Task: estimate the LDA result for the (10-11) face of Cr1 Mg1 O3 [No. 148] (8.2 Å film) (remark: doubtful: it includes the strain energy of another functional's geometry).
Answer: surface energy σ 1.8 J m⁻²

Task: estimate the v2-sregTM result for the (001) surface of Pd2Ag5 [C2/c] (11.0 Å film).
Answer: work function Φ 4.4 eV

Task: estimate the BEEF-vdW result for the (11-20) face of Ba1 Cl6 In1 Li1 [No. 149] (6.6 Å film).
Answer: CBM depth below vacuum 4.3 eV

Task: estimate the SevenNet-l3i5 (machine-learned potential) result for the point defect V_S^{0} (next to 3 La and 3 Y) in La3 S8 Y5 [No. 166] (32-atom cell, from the pure elements).
Answer: E_form 4.4 eV

Q: What does r2SCAN+rVV10 give for the point defect Se_S^{0} (site 2 of 3) in Pb4 S3 Se1 [No. 10] (32-atom cell)?
A: The calculated largest gap near EF is 0.515 eV and the calculated E_LUMO − E_HOMO is 0.515 eV.

Q: What does AM05 give for the point defect V_N^{0} in Ba1 N1 Pt1 [No. 131] (24-atom cell)?
A: The density of states N(E) averaged over approximately EF ± 0.4 eV is 0.397 states/eV per atom.

Q: What does rVV10 give for a sheet of W2Mo3S9Se (remark: doubtful)?
A: The ionization potential (IP) is 5.8 eV.

Task: estimate the GGA-PBEsol result for the (100) face of B1 Co2 Ge1 Y1 [No. 107] (5.6 Å film).
Answer: surface energy σ 2.3 J m⁻²

Task: estimate the r2SCAN+rVV10 result for the (010) face of Ir5 Ta1 [No. 65] (5.8 Å film).
Answer: work function Φ 5.1 eV

Task: estimate the HSE result for Al1 K1 Se2 [No. 15].
Answer: mean nearest-neighbour (NN) distance of selenium for a coordination number of 2 2.393 Å

Task: estimate the r²SCAN result for Ca2 Cu1 Fe1 O3 Se1 [No. 129].
Answer: volume 14 Å³/atom

Task: estimate the HSE result for a neutral Ti-on-Hf antisite in HfZrTi3N5 [I4mm] (50-atom cell, from the pure elements) (remark: doubtful: it includes the strain energy of another functional's geometry).
Answer: E_form 0.0 eV

Q: What does HSE give for the (010) face of N2 O1 Ti2 [No. 36] (9.0 Å film)?
A: The CBM depth below vacuum is 2.2 eV.

Q: What does r²SCAN give for Co2 Hf1 Nb2 Si4 Ti1 [No. 8]?
A: The volume is 14 Å³/atom.

Task: estimate the GAM result for KBiSeTe [R3m].
Answer: volume 37 Å³/atom

Task: estimate the PBEsol+DMFT result for Pb substituting for Ge in D019 Fe3Ge [P63/mmc] (1 in 6).
Answer: maximum long-time d-shell magnetic moment in the paramagnetic phase 1.731 Bohr magnetons and maximum short-time (τ = 0) d-shell moment 2.310 Bohr magnetons